DFT results

formula; symmetry; system; theory; result
cubic Cu (copper); Fm-3m; foreign Ru atom on the (111) crystal face, unreconstructed (557) slab with close-packed, square-faceted ledges and 12.4 Å terraces, Ru as a ledge adatom, 1 per 7.6 Å of ledge; GGA-PBEsol; magnetic moment of Ru 1.5 μB
Ta; P42/mnm; interstitial Ru; r²SCAN; "magnetic moment of Ru 0.0 μB; relaxation volume 17.6 Å³; shortest Ru-Ta distance 2.40 Å"
hexagonal Ti5Si3 (pentatitanium trisilicide); P63/mcm; diffusion of interstitial Ru; r²SCAN; "magnetic moment of Ru (in the lowest state) 0.0 μB; relaxation volume (in the lowest state) 15.6 Å³; shortest Ru-Ti distance (in the lowest state) 2.23 Å"
tetragonal IrO2 (iridium(IV) oxide); P42/mnm; Ru_O center; RPBE on r2SCAN geometries; magnetic moment of Ru 0.87 μB
Au; Fm-3m; Ru on Au's site at the top of the slip by 1/6[11-2] on (111); r²SCAN; "magnetic moment of Ru (on the site nearest the fault plane) 1.89 μB; magnetic moment of Ru (far from the fault) 1.83 μB"
trigonal Ta2C (ditantalum carbide); P-3m1; Ru_Ta center; r²SCAN; "magnetic moment of Ru 0.0 μB; relaxation volume -3.4 Å³; shortest Ru-C distance 2.17 Å"
cubic Mo (molybdenum); Im-3m; foreign Ru atom on the (110) crystal face, unreconstructed vicinal (5 4 -1) surface, steps along [1-11], terrace width 11.5 Å, one Ru per 8.1 Å of step length, Ru substituting for a step-edge Mo atom; GGA-PBEsol; magnetic moment of Ru 0.0 μB
hexagonal Ti2AlN; P63/mmc; Ru_i center; r²SCAN; "magnetic moment of Ru 0.0 μB; relaxation volume 11.7 Å³; shortest Ru-Al distance 2.27 Å; shortest Ru-Ti distance 2.56 Å"